Calculated properties

r²SCAN+U run on monoclinic ferrous titanate (FeTiO₃) in Cc, monoclinic finished: modulus of rigidity (G) = 73 GPa, Young's modulus of elasticity = 192 GPa
DD-RSH-CAM with spin-orbit coupling run on triclinic VSb₃O₇ in P-1, triclinic finished: calculated DD-RSH-CAM minimum direct gap minus fundamental gap = 0.06 eV
Boltzmann equation in r²SCAN, with Te's mass set to 18 run on Sc2GeTe in R-3m, temperature: 300, mass of: Te, mass: 18.0 (remark: without scattering by electrons; metallic, and in good metals electrons carry most of the heat; the lattice part leaves out scattering by electrons, so may be too high) finished: b-axis lattice thermal conductivity at 300 K (BTE, r2SCAN) with the atomic mass of one element changed = 12.98 W m-1 K-1, κph ∥ c (300 K, phonon BTE, DFT-r2SCAN, modified mass for one element) = 10.02 W m-1 K-1
DFT (r2SCAN) run on Ba2InGaO5 in Imma finished: volume = 15.7 A^3/atom
r²SCAN+rVV10, from the optical spectrum run on orthorhombic In₂RhLa in Cmcm, orthorhombic finished: Drude plasma frequency = 3.77 eV
r²SCAN+rVV10 run on tetragonal silver aluminium telluride (AgAlTe₂) in I-42d, tetragonal, temperature: 300 finished: lattice thermal conductivity along the c axis at 300 K (BTE, r2SCAN) = 1.43 W m-1 K-1
r²SCAN+rVV10 run on monoclinic LaSb₃S₆ in P2₁/m, monoclinic finished: volume = 25.6 A^3/atom
DFT (PBEsol) run on orthorhombic In₄Pt₂Ac in Pnma, orthorhombic finished: modulus of rigidity (G) = 36 GPa, Young's modulus of elasticity = 96 GPa
r²SCAN+rVV10, with independent particles run on orthorhombic ZnGdSi₃ in Cmmm, orthorhombic, gap: HSE06, wavelength: 193, period: 100, width: 30, height: 150 finished: n (film, λ = 193 nm) = 1.01, imaginary refractive index k of the film at 193 nm = 2.42
r²SCANh run on orthorhombic GaNaK₂As₂ in Ibam, orthorhombic finished: calculated smallest direct gap = 1.84 eV, calculated band gap with SOC = 1.79 eV, crystallographic density Dx = 3.26 g cm⁻³, energy above the lowest-energy combination of other phases = -49 meV atom⁻¹; vs measured: density = 3.25 g/cm³ (X-ray density)
r²SCAN+rVV10 run on triclinic Cs₂PSe₅ in P-1, triclinic, (101) surface plane finished: ionisation energy = 4.35 eV
phonons alone in r²SCAN, at 300 K run on orthorhombic neodymium diantimonide (NdSb₂) in Cmce, orthorhombic finished: r2SCAN electron mean free path at 300 K = 8.1 nm
DFT (r2SCAN) run on Ba3O2Cl in P-3m1 finished: magnetic moment = 0.00 μB per atom
r²SCAN, for the best-conducting or the mean polarisation run on epsilon-Fe2N-type divanadium carbide (remark: above a zero of ε1 at 1.13 eV that is too damped to count) finished: lowest plasmon excitation energy (polarization-averaged or polarized along the best-conducting direction) = 10.99 eV
hybrid DFT (HSE06) run on orthorhombic barium metaniobate (BaNb₂O₆) in Pbam, orthorhombic, temperature: 300 finished: lattice thermal conductivity along the most conductive direction at 300 K from the Boltzmann transport equation with HSE06 = 6.28 W m-1 K-1, average isotopically pure lattice thermal conductivity at 300 K (BTE, HSE06) = 3.27 W m-1 K-1, four-phonon scattering fraction for heat-carrying phonons at 300 K (BTE, HSE06) = 10.3 %, phonon MFP at 50% of cumulative κL at 300 K from the HSE06 Boltzmann transport equation = 3.4 nm, κph(300 K) along a from HSE06 Boltzmann transport calculations = 1.94 W m-1 K-1, lattice thermal conductivity along the b axis at 300 K from the Boltzmann transport equation with HSE06 = 1.56 W m-1 K-1
DFT (r2SCAN) run on orthorhombic MnTi₃B₄ in Pmmm, orthorhombic finished: bulk modulus K = 219 GPa